the gas-phase dissociation B(O)Me⁺ → BMe⁺ + O by ωB97M-V//ωB97X-D3(BJ) (remark: not checked against measurements) => fragmentation energy at 0 K 6.03 eV
dissociation of NiOF⁻ into NiF⁻ and O in the gas phase by ωB97M-V//ωB97X-D3(BJ) (remark: not checked against measurements; unsure, as CCSD(T) disagrees; a ground state's spin is unsure; an electronic state is unsure) => fragmentation energy at 0 K 5.40 eV
gas-phase cleavage of the parent ion TiCl3I⁺ into the fragment ion TiCl2I⁺ and atomic Cl by ωB97M-V//ωB97X-D3(BJ) (remark: not checked against measurements) => fragmentation energy at 0 K 2.90 eV
the gas-phase dissociation MgH(vinyl)⁺ → Mg(vinyl)⁺ + H by ωB97M-V//ωB97X-D3(BJ) (remark: not checked against measurements) => fragmentation energy at 0 K 1.12 eV
gas-phase dissociation Ru(cod)(CO)2⁺ → Ru(CO)2⁺ + cod, cod: 1,5-cyclooctadiene by ωB97M-V//ωB97X-D3(BJ) (remark: not checked against measurements; far from the other functionals) => fragmentation energy at 0 K 3.65 eV
gas-phase dissociation Sn(OtBu)2⁻ → Sn(OtBu)⁻ + OtBu by ωB97M-V//ωB97X-D3(BJ) (remark: not checked against measurements) => fragmentation energy at 0 K 3.38 eV
gas-phase dissociation SiH(OEt)2⁺ → Si(OEt)2⁺ + H by ωB97M-V//ωB97X-D3(BJ) (remark: not checked against measurements) => fragmentation energy at 0 K 3.89 eV
gas-phase dissociation InMe(OAc)⁻ → In(OAc) + CH3⁻ by ωB97M-V//ωB97X-D3(BJ) (remark: not checked against measurements) => fragmentation energy at 0 K 2.49 eV
gas-phase cleavage of the parent ion PdCl2⁺ into the fragment ion PdCl⁺ and atomic Cl by ωB97M-V//ωB97X-D3(BJ) (remark: not checked against measurements) => fragmentation energy at 0 K 1.27 eV
cleavage of free HfHCl2⁺ into HfCl2 and H with the charge retained on the H fragment by ωB97M-V//ωB97X-D3(BJ) (remark: not checked against measurements) => fragmentation energy at 0 K 8.80 eV
gas-phase reaction MoF6⁻ → MoF5 + F⁻ by ωB97M-V//ωB97X-D3(BJ) (remark: not checked against measurements) => fragmentation energy at 0 K 4.45 eV
gas-phase cleavage of the parent ion GeHFCl2⁺ into the fragment ion GeHFCl⁺ and atomic Cl by ωB97M-V//ωB97X-D3(BJ) (remark: not checked against measurements) => fragmentation energy at 0 K 1.11 eV
gas-phase cleavage of the parent ion MoO2Cl(OH)⁺ into the fragment ion MoO2(OH)⁺ and atomic Cl by ωB97M-V//ωB97X-D3(BJ) (remark: not checked against measurements) => fragmentation energy at 0 K 1.97 eV
gas-phase dissociation Ge(allyl)2⁺ → Ge(allyl)⁺ + allyl by ωB97M-V//ωB97X-D3(BJ) (remark: not checked against measurements) => fragmentation energy at 0 K 1.10 eV
gas-phase dissociation InMe2(vinyl)⁻ → InMe2 + C2H3⁻ by ωB97M-V//ωB97X-D3(BJ) (remark: not checked against measurements) => fragmentation energy at 0 K 2.71 eV
dissociation of gaseous SiH3(OAc)⁻ into SiH3⁻ and OAc by ωB97M-V//ωB97X-D3(BJ) (remark: not checked against measurements; the ion is at best metastable) => fragmentation energy at 0 K 2.94 eV
gas-phase dissociation Bi(vinyl)⁻ → Bi + C2H3⁻ by ωB97M-V//ωB97X-D3(BJ) (remark: not checked against measurements) => fragmentation energy at 0 K 2.68 eV
gas-phase cleavage of the parent ion RuBr(CO)2⁺ into the fragment ion Ru(CO)2⁺ and atomic Br by ωB97M-V//ωB97X-D3(BJ) (remark: not checked against measurements) => fragmentation energy at 0 K 2.06 eV
the gas-phase dissociation SnFBr3⁺ → SnBr3 + F⁺ by ωB97M-V//ωB97X-D3(BJ) (remark: not checked against measurements) => fragmentation energy at 0 K 11.33 eV
gas-phase dissociation CMe⁺ → C + CH3⁺ by ωB97M-V//ωB97X-D3(BJ) (remark: not checked against measurements) => fragmentation energy at 0 K 5.19 eV
gas-phase dissociation InH(OH)2⁺ (rearranged) → InH(OH)⁺ + OH by ωB97M-V//ωB97X-D3(BJ) (remark: not checked against measurements) => fragmentation energy at 0 K 3.37 eV
gas-phase dissociation Hf(NH2)(NMe2)3⁻ → Hf(NMe2)3 + NH2⁻ by ωB97M-V//ωB97X-D3(BJ) (remark: not checked against measurements; the ion is at best metastable) => fragmentation energy at 0 K 3.25 eV
gas-phase dissociation SiMe3(dmae)⁺ → SiMe3 + dmae⁺ (rearranged), dmae: 2-dimethylaminoethoxo by ωB97M-V//ωB97X-D3(BJ) (remark: not checked against measurements) => fragmentation energy at 0 K 2.58 eV
gas-phase dissociation NFBr2⁻ (much stretched) → NFBr⁻ (as loosely held pieces) + Br by ωB97M-V//ωB97X-D3(BJ) (remark: not checked against measurements) => fragmentation energy at 0 K 1.54 eV
the gas-phase dissociation AsH2(OMe)⁺ → AsH(OMe)⁺ + H by ωB97M-V//ωB97X-D3(BJ) (remark: not checked against measurements) => fragmentation energy at 0 K 1.69 eV
the gas-phase dissociation NbI3⁻ → NbI2⁻ + I by ωB97M-V//ωB97X-D3(BJ) (remark: not checked against measurements; includes a large, rough spin-orbit shift) => fragmentation energy at 0 K 3.48 eV
the gas-phase dissociation BMe2(CH2tBu)⁺ → BMe2⁺ + CH2tBu by ωB97M-V//ωB97X-D3(BJ) (remark: not checked against measurements) => fragmentation energy at 0 K 1.11 eV
gas-phase dissociation FeCp(SiH3)(CO)⁻ → FeCp(CO) + SiH3⁻ by ωB97M-V//ωB97X-D3(BJ) (remark: not checked against measurements) => fragmentation energy at 0 K 2.10 eV
gas-phase dissociation GeMeCl⁺ → GeMe + Cl⁺ by ωB97M-V//ωB97X-D3(BJ) (remark: not checked against measurements) => fragmentation energy at 0 K 8.37 eV
gas-phase dissociation TiCp(NH2)2⁻ → Ti(NH2)2 + Cp⁻ by ωB97M-V//ωB97X-D3(BJ) (remark: not checked against measurements) => fragmentation energy at 0 K 2.44 eV
gas-phase dissociation HfCl2(OMe)⁺ → HfCl(OMe) + Cl⁺ by ωB97M-V//ωB97X-D3(BJ) (remark: not checked against measurements; the spin-orbit correction may lower a closed shell slightly too much) => fragmentation energy at 0 K 10.89 eV
gas-phase dissociation BEt⁺ (rearranged) → B⁺ + C2H5 by ωB97M-V//ωB97X-D3(BJ) (remark: not checked against measurements) => fragmentation energy at 0 K 3.57 eV